DFT results

| Formula | Symmetry | Case | Functional | Lattice constant a [Å] | Lattice constant c [Å] | Density [g/cm³] | Mean distance to the nearest neighbour [Å] | Shortest distance from Ni to its first shell of neighbours [Å] | Longest distance from Ni to its first shell of neighbours [Å] |
|---|---|---|---|---|---|---|---|---|---|
| trigonal Ag1 Co8 Ni1 | #156 | +1% isotropic strain within the (11-20) plane | DFT-PBEsol | 2.524 | 20.47 | 9.465 | 2.427 | 2.466 | 2.524 |